trigonal CGe in P3m1, -3% equibiaxial strain in (0001), other strain components zero by r2SCAN+rVV10 → mean distance to the closest neighbouring atom 1.852 Å, shortest C–neighbor distance in the first coordination shell 1.677 Å, maximum first-shell C–neighbour separation r_max 1.980 Å